Computed values

## Pb hopping along Si⁰-Ge(for Si³⁺)-S(for O) at a Si(001)/SiO2 interface, model A (entry 1: Si-Si 2.39 Å, Si-O-Si 118°) at +2.5% strain
r2SCAN (CP2K, on a learned potential's structure) results
formation energy with respect to the atom in crystalline silicon: 2.43 eV
total-energy change for the migration step: -1.17 eV

## Si(111)/SiO2 interface (model A) with Si hopping via O-Si⁴⁺-O around site 4 (θ(Si-O-Si) = 124°, 127°)
PET-MAD (a learned potential) results
formation energy with respect to the atom in crystalline silicon: 4.03 eV
total-energy change for the migration step: 0.667 eV

## O hopping along Ge(for Si³⁺)-CH2(for O)-Si⁴⁺ at a Si(001)/SiO2 interface, model A (across 1: Si-O-Si 118°) at -4.0% strain
PET-MAD (a learned potential) results
formation energy with respect to the atom in crystalline silicon: 1.88 eV
Em: 1.13 eV

## Pb hopping along O-Si⁴⁺-O at a Si(110)/SiO2 interface, model A (around 8: Si-O-Si 129° and 153°) at +4.0% strain
r2SCAN (VASP, relaxed) results
formation energy with respect to the atom in crystalline silicon: 2.05 eV
total-energy change for the migration step: -0.764 eV

## Pb hopping along O-Ge(for Si⁴⁺)-O at a Si(001)/SiO2 interface, model A (around 5: Si-O-Si 131° and 146°) at +4.2% strain
PET-MAD (a learned potential) results
formation energy with respect to the atom in crystalline silicon: 0.704 eV
total-energy change for the migration step: -0.269 eV

## O-Zn-O migration pathway of Ge at the Si(110)–SiO2 boundary with Zn in place of Si⁴⁺ (structural model D, 127° and 136° Si-O-Si angles around site 8)
PET-MAD (a learned potential) results
formation energy with respect to the atom in crystalline silicon: -1.77 eV
Em: 1.67 eV

## Si(110)/SiO2 interface (model C) with an atom of phosphorus migrating along Si³⁺–O–Si⁴⁺ (bridge 5, bridging angle 132°)
PET-MAD (a learned potential) results
formation energy with respect to the atom in crystalline silicon: 3.23 eV
total-energy change for the migration step: 0.355 eV

## N hopping along Ge(for Si⁰)-Si¹⁺-S(for O) at a Si(111)/SiO2 interface, model A (entry 19: Si-Si 2.30 Å, Si-O-Si 135°)
PET-MAD (a learned potential) results
formation energy with respect to the atom in crystalline silicon: -1.16 eV
Em: 2.29 eV